Calculated properties

r2SCAN+D3(BJ)+SOC gives TiNb2CN2 (space group I4/mmm, tetragonal) a volume per atom of 10.5 Å^3/atom.
OFR2 predicts that ScTaAg8 (space group P4/m, tetragonal) has an enthalpy of formation of 0.05 eV atom⁻¹.
MACE-MPA-0 (machine-learned potential) predicts that AlTaO4 (space group I41md, tetragonal) has a largest normal-mode wavenumber at the simulation cell's Brillouin-zone center of 844.7 cm^-1.
r2SCAN+SOC gives In3Al2AsSb4 (space group R3m, rhombohedral) a volume per atom of 31.4 Å^3/atom.
HSE06 predicts that W2Ru3Pt3 (space group P-6m2) has an electronic density of states near the Fermi level (within about 0.2 eV) of 0.540 states/eV per atom.
r2SCAN gives V2CGe MAX phase (P = 3 GPa) an electronic density of states near the Fermi level (within about 0.2 eV) of 0.597 states/eV per atom.
r2SCAN+D4 predicts that SrAgO2 (space group P4/mmm, tetragonal) has an electronic density of states near the Fermi level (within about 0.2 eV) of 0.152 states/eV per atom and a mean Fermi velocity ⟨vF⟩ of 8.434 10⁵ m/s.
SevenNet-l3i5+D3(BJ) (machine-learned potential) gives RbLiMg3O4 (space group Cm, monoclinic) an enthalpy of formation of -2.33 eV atom⁻¹.
r2SCAN predicts that NiAu3 (space group P4/mmm, tetragonal) (-3% biaxial strain parallel to (001)) has a volume per atom of 15.6 Å^3/atom.
r2SCAN+D3(BJ)-ATM predicts that TaVIr6Al4 (space group I4/mmm, tetragonal) has an electronic density of states near the Fermi level (within about 0.4 eV) of 0.348 states/eV per atom and a mixing energy relative to TaIr3Al2 and VIr3Al2 in the P4/mmm structure of -4.777 meV/atom.
r2SCAN+D3(BJ) predicts that S (space group P3221) (-0.75% uniaxial strain along [0001]) has a strain energy Es of 0.560 meV/atom and a uniaxial stress (tension positive) of -1.031 GPa.
PBEsol predicts that Ba4AsSe2I (space group P2/m, monoclinic) has a volume per atom of 37.2 Å^3/atom.